Calculated properties

| crystal | system | method | remark | result |
|---|---|---|---|---|
| am-InGaZnO$_{4}$ with a surface OH concentration of 6.9 per nm² | C atom (in a molecule with no bond to the surface; bonded to O and Co; one of 2 alike) of intact adsorbed CoCp(CO)2, at a coverage of 0.86/nm² | r²SCAN+rVV10 | one small patch, and a learned potential made the glass; the surface is metastable, as it has a lower form | bond length C-O 1.15 Å; bond length C-Co 1.72 Å; height above the adsorbate-free surface's top heavy atom 0.8 Å |
| MoI4 adsorbed on Mo(110) precovered with 14.3 Zn per nm² | 1.12 nm² cell | RPBE//rev-vdW-DF2 | the same calculation in rev-vdW-DF2 missed its lab check on clean surfaces | adsorption energy (negative if bound) -0.84 eV |